Calculated properties

Rb4SnGe3Sb2Bi2 [Cm, monoclinic]
functional: DFT-PBEsol
cell volume per atom: 35.4 Å³ per atom

MgTiGa2 [P4/mmm, tetragonal]
functional: AM05
cell volume per atom: 15.9 Å³ per atom

ScBr2I [P63/mmc]
functional: PET-OMat-S (machine-learned potential)
cell volume per atom: 33.6 Å³ per atom

Sn11C [P3m1]
functional: r2SCAN+SOC
cell volume per atom: 32.1 Å³ per atom

K2SrSnTe4 [I-42m, tetragonal], ε_[100] = -1.5%, uniaxial
functional: DFT-PBEsol
cell volume per atom: 34.6 Å³ per atom

FeRhPt4 [Amm2, orthorhombic]
functional: DFT-r2SCAN
remark: doubtful
cell volume per atom: 14.7 Å³ per atom

TiSb2O6F2 [P-3, trigonal]
functional: rVV10
cell volume per atom: 15.8 Å³ per atom

anti-ThCr2Si2-type La2BiO2, biaxial ε∥ = -1.6%, (001) plane
functional: SevenNet-l3i5 (machine-learned potential)
cell volume per atom: 23.5 Å³ per atom

CaMgSe2 [R3m, rhombohedral]
functional: DFT-r2SCAN
cell volume per atom: 23.4 Å³ per atom

MgCo3Mn6O16 [P3m1, trigonal]
functional: SevenNet-l3i5 (machine-learned potential)
remark: not the ground state
cell volume per atom: 10.7 Å³ per atom

SbB3O6 [C2, monoclinic]
functional: DFT-r2SCAN
cell volume per atom: 11.0 Å³ per atom

Cd2BeS2Te [I-4m2, tetragonal]
functional: DFT-PBEsol
cell volume per atom: 23.4 Å³ per atom